Sn₃Pd (space group #59) was studied in DFT (PBEsol) (remark: doubtful: the k-mesh, or the interpolation on it, may be too coarse), where its average DOS within approximately ±0.2 eV of the Fermi level equals 0.455 states/eV per atom.

spinel nickel germanate (at 2.5 GPa) was studied in hybrid DFT (HSE06), where its highest spin magnetic moment among all atomic sites equals 1.709 Bohr magnetons and its median energy of optical transitions equals 11.48 eV. As measured, Ni2GeO4 (spinel, Fd-3m) at ambient pressure has an ordered moment of 2.2 μB (for Ni, neutron diffraction).